Calculated properties

Ga2Pd (space group No. 140) / DFT (LDA) (remark: doubtful: it includes the strain energy of another functional's geometry) / formation enthalpy -0.4 eV per atom
V3ZrC2N2 (space group No. 47) / TM (remark: doubtful: it includes the strain energy of another functional's geometry) / formation enthalpy -0.9 eV per atom
In3PSb2 (space group No. 119) / vdW-DF-cx (remark: doubtful: it includes the strain energy of another functional's geometry) / formation enthalpy -0.1 eV per atom
PtCoGe (space group No. 216) / RPA@r²SCAN / formation enthalpy -0.1 eV per atom
Cd2Zn3BeS4Se2 (space group No. 1) / DFT-HSE06 / formation enthalpy -0.9 eV per atom
GaCuPdMg (space group No. 216) / SG4 / formation enthalpy -0.4 eV per atom
TiRuAuSn (space group I-4m2) / LAK / formation enthalpy -0.2 eV per atom
Sc5Co4Pd (space group P4/mmm) / DFT-r2SCAN / formation enthalpy -0.4 eV per atom
CSi5 (space group Cmc21) / DFT (LDA) / formation enthalpy 0.3 eV per atom
Al8Au3Pt (space group No. 221) / DFT-PBEsol / formation enthalpy -0.6 eV per atom
In2Bi2Te5 (space group P-3m1) / DFT (LDA) / formation enthalpy -0.2 eV per atom
Ba3GaO (space group Pm-3m) / MACE-MPA-0 (machine-learned potential) / formation enthalpy -1.2 eV per atom